DFT results

alpha-Al₂O₃ (space group R-3c), C_O-Zn_Al pair, charge +2, spin 1/2, about C1 symmetry, nucleus: O with 4 Al at 1.83 to 1.98 Å, 2.53 Å from the atom with the most spin by DD-PBE0 on HSE06 geometries => ¹⁷O hyperfine coupling (Axx + Ayy + Azz)/3 -14.5 MHz, ¹⁷O anisotropic HFCC A_aniso (A∥ = A_iso + 2A_aniso) -6.19 MHz, e²qQ/h for ¹⁷O 2.82 MHz, site spin magnetisation (Voronoi-cell integration) 0.034 electrons
monoclinic HfO2 (space group P21/c), Si on Hf's site next to W on Hf's site, charge -1, spin 1/2, about C1 symmetry, nucleus: O with 1 Si at 1.68 Å and 2 Hf at 2.10 to 2.18 Å, 3.75 Å from the atom with the most spin by PBEsol on HSE06 geometries (remark: may be spin-contaminated) => ¹⁷O hyperfine coupling (Axx + Ayy + Azz)/3 39.1 MHz, ¹⁷O anisotropic HFCC A_aniso (A∥ = A_iso + 2A_aniso) 8.18 MHz, e²qQ/h for ¹⁷O -2.66 MHz, site spin magnetisation (Voronoi-cell integration) -0.047 electrons
monoclinic ZrO₂ (space group P2₁/c), Al_Zr-N_O pair, charge +3, spin 1/2, on the O site with 3 Zr at a mean 2.09 Å, about C1 symmetry, nucleus: O with 1 N at 1.30 Å and 2 Zr at 2.18 to 2.40 Å, 1.3 Å from the atom with the most spin by PBEsol on HSE06 geometries => ¹⁷O hyperfine coupling (Axx + Ayy + Azz)/3 -10.6 MHz, ¹⁷O anisotropic HFCC A_aniso (A∥ = A_iso + 2A_aniso) -39.8 MHz, e²qQ/h for ¹⁷O -10.8 MHz, site spin magnetisation (Voronoi-cell integration) 0.238 electrons
HfZrO4 (space group Pc), C on O's site next to Sr on Hf's site, polar orthorhombic phase, Hf and Zr in alternate (001) planes, charge -1, spin 1/2, on the O site with 2 Hf and 1 Zr at a mean 2.11 Å, about C1 symmetry, nucleus: O with 1 C at 1.45 Å, 2 Zr at 2.27 to 2.28 Å and 2 Hf at 2.28 to 2.60 Å, 1.45 Å from the atom with the most spin by r²SCAN on HSE06 geometries (remark: in a test radical the isotropic part was over 25% off the all-electron value) => ¹⁷O hyperfine coupling (Axx + Ayy + Azz)/3 -21.3 MHz, ¹⁷O anisotropic HFCC A_aniso (A∥ = A_iso + 2A_aniso) -13.0 MHz